First-principles data

α-cristobalite SiO2(101) with 4.9 single silanols per nm², band of the Si-O stretch of OH bonded to Si (mixed with the motion of the slab's own bonds; 2 modes per cell) at the reacting site after the step O-MoCl4* + SiH4 → O-MoHCl3* + SiH3Cl (earlier: MoCl5 binds at O-H and loses Cl as HCl), 1.6 nm² cell by r2SCAN+rVV10 (remark: not checked against measurements; noisy force constants; the product may have lower forms) => IR intensity per cell with the field normal to the surface 32 km/mol